We ran LDA on wurtzite Al0.75Sc0.25N alloyed with Be at 4.17% of the metal sites and O at 4.17% of the non-metal sites (fully relaxed, single Al34Sc12Be2N46O2 SQS) and found that its static dielectric tensor component ε11 = ε22 at constant strain (3 ∥ c) is 9.33 and its static relative permittivity εr along c at constant strain is 12.73.
When a Cl atom (bonded to Zr; one of 4 alike) of gaseous zirconium tetrachloride (ZrCl4) (free gas-phase molecule) is calculated with RPBE ΔSCF on r2SCAN+rVV10 geometries (remark: its lab check passed, but lacked some of these elements), the chlorine 2p3/2 ionisation energy referred to the vacuum level and calibrated against one measured line is 205.90 eV and the ΔBE(Cl 2p3/2) vs. Cl bonded to H in HCl(g) is -1.49 eV.
We ran transition-state theory on r2SCAN+rVV10 on the reaction [C5H6O2]H* + Hf(NMe2)4 → [C5H6O2]Hf(NMe2)3* + HNMe2 (Hf(NMe2)4 = tetrakis(dimethylamido)hafnium) at a full inhibitor layer of acetylacetone (enol) (bound by Hacac → C5H7O2* + ½ H2; 2.5 per nm²), less one molecule per cell, on clean Ru(0001) surface (cell footprint 1.57 nm², gas pressure set to 10 Pa) (remark: not checked against measurements; a higher saddle may lie on the way; an unconfirmed saddle; with estimated vibrations) and found that its Arrhenius activation energy referenced to the adsorbed state at 250 °C is 0.09 eV, its log10 of the prefactor of the reaction from the adsorbed state in s⁻¹ at 250 °C is 8.6, its log10 of the forward rate constant from the adsorbed state (s⁻¹) at 250 °C is 7.8, its log10 of the rate constant of the reverse reaction in s⁻¹ at 250 °C is 4.1 and its log10 of the reactive sticking probability at 250 °C is -2.3.
We ran r2SCAN+rVV10 on a lone H2 molecule on substrate-free graphene with a C6 ring vacancy whose 6 perimeter carbon sites are occupied by nitrogen (remark: r2SCAN+rVV10 missed its lab check on the few such cases measured; one such state, which may not be the lowest) and found that its energy relative to the free gas (dissociated and chemisorbed) is -1.81 eV.
We ran r2SCAN on Os_Si in α-quartz silica (No. 154) (M_tot = 2 μ_B at q = -2, M_tot = 3 μ_B at q = -3) (remark: a lower electronic state was found; an unsure charge correction; such barriers missed their lab check, and real ones can be far lower) and found that its ΔEb for electron capture, q = -2 (classical, from potential energy curves along the configuration coordinate) is 0.27 eV and its Marcus barrier height for electron trapping at the defect with charge -2 is 0.25 eV.
We ran r2SCAN+rVV10 on polar Pca2₁ HfO2 containing Sc on 6.25% of cation sites together with compensating O-site vacancies on 1.56% of O sites (σ = 0, Hf30Sc2O63 SQS (one configuration), homogeneous P reversal through P4_2/nmc) and found that its volume per cation site (TS) is 33.05 Å^3 and its calculated E_gap (at the transition state) is 4.52 eV.
We ran PBEsol on HSE06 geometries on C on Al's site next to a vacancy of Al in alpha-Al2O3 (R-3c) (charge +3, spin 5/2, about C1 symmetry, nucleus: O with 4 Al at 1.87 to 1.98 Å, 4.9 Å from the atom with the most spin, mean of 2 alike) and found that its ¹⁷O isotropic hyperfine coupling constant is -3.42 MHz, its oxygen-17 anisotropic hyperfine constant b, defined by A∥ = a + 2b is -4.99 MHz, its ¹⁷O nuclear quadrupole coupling e²Qq/h is 3.01 MHz and its local spin population from Voronoi analysis is 0.159 electrons.
When the reaction Al(NMe2)* + 2 F* → Al vacancy + AlF2(NMe2)(g) at a top Al atom (originally bonded to 5 F) on amorphous AlF3 (1.39 nm² cell) is calculated with r2SCAN+rVV10 (remark: not checked against measurements; one site of one small amorphous model), the etch product desorption energy is 4.32 eV.